Simulation summary

reaction SiH3SiHSiH3* → SiH3SiH* + SiH3* on Mo/Si-terminated tetragonal MoSi2(110) by r2SCAN+rVV10//rev-vdW-DF2 (remark: the same calculation in rev-vdW-DF2 missed its lab check; an adsorbate has partly split) => activation energy (Ea) relative to the adsorbed reactant state 0.47 eV
fragmentation of surface-bound CH3NC(CH2)NCH3 into surface-bound CH3NCNCH3 and CH2 on silicon-terminated CoSi2(111) with 16.1 predeposited silicon atoms per square nanometer, 1.12 nm² surface supercell by optB88-vdW//rev-vdW-DF2 (remark: the same calculation in rev-vdW-DF2 missed its lab check on clean surfaces' barriers; the barrier may be too high, as the path starts above the reactants' lowest state; the surface itself rearranges) => activation energy (Ea) relative to the adsorbed reactant state 1.89 eV, activation energy of the reverse reaction from the separately adsorbed products 0.78 eV
reaction cyclo[CCCHCHCHCH]* → CCHCHCHCHC* on Si-terminated TiSi(210) (axes b < c < a) by rev-vdW-DF2 (remark: this method missed its lab check) => activation energy (Ea) relative to the adsorbed reactant state 1.04 eV
the reaction Al(CH3CH(CH2)CH3)3Cl* → Al(CH3CH(CH2)CH3)3* + Cl* on Al/Ir-terminated IrAl(110) by optB88-vdW//rev-vdW-DF2 (remark: the same calculation in rev-vdW-DF2 missed its lab check; a bond is so stretched that an adsorbate may be little more than its pieces; the barrier may be far too high, as the path may not begin at the reactant's lowest pose; only an estimate, as no saddle converged) => activation energy (Ea) relative to the adsorbed reactant state 0.74 eV